Simulation summary

substitutional Mg on an Hf site near the amorphous HfO$_2$/amorphous SiO$_2$ interface, 0.2 Å into the amorphous SiO2 from interface 2, at a site bonded to 7 O; r2SCAN (remark: one site in one model; a metastable level in HSE06; not converged with the cell's size; the same calculation in HSE06 missed its lab check); Fermi level above the amorphous HfO$_2$ VBM at which charge states -1 and -2 have equal formation energy: 0.25 eV